Calculated properties

3R-MoS2 (R3m), interstitial Au, in the growth that favours it most, with chemical potentials relative to the elements of 0 eV for Au
functional: r2SCAN+rVV10 with HSE06 band edges
remark: a lower state may be missing; not checked against measurements
formation energy with Fermi level at valence band top (charge +1): 1.94 eV
formation energy with Fermi level at valence band top (charge 0): 3.24 eV
formation energy with Fermi level in mid gap: 2.65 eV